First-principles data

[HSE06 ΔSCF on r2SCAN+rVV10 geometries] hydroxylated α-Al2O3(1-102), with 4.1 terminal OH and 4.1 bridging OH per nm², C atom (bonded to 3 H and C; 3.3 Å above the adsorbate-free surface's top heavy atom) of intact adsorbed acetylacetone (enol), coverage 0.82 per nm² (remark: not checked against measurements; at best metastable, as a reacted form is lower): core-level C 1s binding-energy shift (relative to C bonded to 3 H and C in gaseous Hacac, 1.50 Å from its heavy neighbour) = 0.06 eV
[PBEsol ΔSCF on r2SCAN+rVV10 geometries] (101) surface of α-cristobalite SiO2 with a single-silanol density of 4.9 nm⁻², C atom (in C7H9MgO3; bonded to 2 H and 2 C) of the adsorbed product of the step O-Mg(EtCp)* + O3 → O-Mg(EtCpO3)* (earlier: Mg(EtCp)2 binds at O-H and loses EtCp as EtCpH), coverage 0.61 per nm² (remark: not checked against measurements; the product may have lower forms): core-level C 1s binding-energy shift (relative to C bonded to 2 H and 2 C in gaseous Mg(EtCp)2) = -0.80 eV